Computed values

- GaSe-type In2SSe homobilayer with S-terminated inner faces and Se-terminated outer faces in AbbA BccB stacking, In pairs in the middle of each layer, stacking listed bottom to top, anions in uppercase: HSE06 on r2SCAN+rVV10 geometries (remark: not checked against measurements) interlayer electrostatic potential difference (top minus bottom, averaged over each layer's atoms) 36.3 mV
- In2S3/In2S3 bilayer with α-In2Se3-type layers, sixfold sides facing each other and stacking sequence AbBcA BaCcB, 1 GPa out-of-plane compression, bottom-to-top site notation, anions capitalized: rev-vdW-DF2 with spin-orbit coupling (remark: not checked against measurements; a layer's own planes slip at some shifts, so it may keep its form only by symmetry) interlayer electrostatic potential difference (top minus bottom, averaged over each layer's atoms) 15.4 mV